Computed values

Task: estimate the r²SCAN+D3(BJ) result for NbMoSe₃Te in P3m1, trigonal ((0001)-plane biaxial strain: -2%).
Answer: lattice parameter a 3.372 Å, lattice parameter c 13.23 Å, crystallographic density Dx 7.056 g/cc, mean distance to the closest neighbouring atom 2.581 Å, minimum distance from Mo to its nearest neighbors 2.526 Å and d_max from Mo to its first coordination shell 2.703 Å